According to r2SCAN-D4//ωB97X-D3(BJ), Ir(hfac)(CO) + HCl → IrH(hfac)Cl(CO) (gas phase, oxidative addition) (hfac: hexafluoroacetylacetonate) (remark: the same calculation in ωB97M-V missed its lab check on transition metals' reaction enthalpies) has a ΔHr(T = 298 K) of -205.4 kJ/mol.
According to TASK, N replacing O near the interface of an amorphous Al2O3 layer on amorphous InGaZn4O7 (0.3 Å deep in the a-Al2O3 layer measured from interface 1, bonded to 1 Al, 1 Ga and 2 Zn) (remark: one site in one model; one charge is only metastable; the glass itself may hold the carrier; includes a wider rearrangement of the stack; not converged with the cell's size; the same calculation in HSE06 missed its lab check) has an ε(+3/+2) − E_VBM, a-InGaZn4O7 of -0.13 eV.
According to r2SCAN-D4/SMD//B3LYP-D4 with no outer waters and a literature proton hydration energy, the aqueous equilibrium [Ce(C4H4O6)(H2O)6]²⁺ ⇌ [Ce(C4H4O6)(OH)(H2O)4]⁺ + H2O + H⁺ (ligand, in any protonation state: L-tartrate) (remark: the same calculation in ωB97M-V/SMD missed its lab check; the method's mean absolute error on like measurements is 4.0 log units) has an acid dissociation constant (pKa) at 25 °C of -1.1.
At the ωB97M-V/SMD//B3LYP-D4 level, the second intermediate state on the reaction path for Sn–O bond rupture by H3PO4 in water-solvated Sn(OH)3-OSn(OH)3 (cluster model for SnO2) (no further explicit waters, etchant at 1 mol/L, a path on which the metal first binds the new group; at this point: with the bond whole and a new group other than water on the metal) shows a Wiberg bond index of the Sn–O bond to the leaving group of 0.35, an IAO-derived charge of the tin center of 1.98 e and an IAO-derived partial atomic charge on the O being displaced of -0.84 e.